Calculated properties

[r2SCAN+rVV10] borosilicate glass with an atomic ratio B:Si = 4:15 (modeled as Si₃₀B₈O₇₂), reaction B-O + HCl → B-Cl + H-O of one molecule with one B-O bond, at one 1.36 Å bond picked as typical, with the attacked B bonded to 3 O, and the leaving O to 1 B and 1 Si at an angle of 143° to the bond, at the transition state (remark: the glass is a bond-switching model; the highest of 2 saddles): imaginary wavenumber ν̃‡ with the spectator glass atoms fixed = 468 cm⁻¹, distance between the attacked B and the leaving O = 1.52 Å, distance between the attacked B and the Cl of the molecule = 2.30 Å, distance between the Cl of the molecule and the transferred H = 1.69 Å, O(leaving)–H(transferred) distance = 1.10 Å
[r2SCAN+rVV10] hydrogenated amorphous SiC with 42 atomic percent hydrogen (simulated as Si₄₀C₄₄H₆₀), reaction Si-Si + H2S → Si-SH + H-Si of one molecule with one Si-Si bond, at one 2.31 Å bond picked as typical, with the attacked Si bonded to 1 H, 2 C and 1 Si, and the leaving Si to 2 C and 2 Si at angles of 103°, 113° and 114° to the bond, at the transition state (remark: the glass is a bond-switching model; other bonds change too): imaginary wavenumber ν̃‡ with the spectator glass atoms fixed = 703 cm⁻¹, d(Si_attacked–Si_leaving) = 2.60 Å, distance between the attacked Si and the S of the molecule = 2.69 Å, distance between the S of the molecule and the transferred H = 2.09 Å, Si(leaving)–H(transferred) distance = 1.85 Å
[r2SCAN+rVV10] WO₃ (amorphous), reaction W-O + HF → W-F + H-O of one molecule with one W-O bond, at one 1.69 Å bond picked as typical, with the attacked W bonded to 6 O, and the leaving O to 1 W, at the transition state (remark: a learned potential made the glass; its cells are open ones, with large voids; the attacked bond doesn't fully break): imaginary wavenumber ν̃‡ with the spectator glass atoms fixed = 928 cm⁻¹, distance between the attacked W and the leaving O = 1.80 Å, distance between the attacked W and the F of the molecule = 2.20 Å, distance between the F of the molecule and the transferred H = 1.16 Å, O(leaving)–H(transferred) distance = 1.23 Å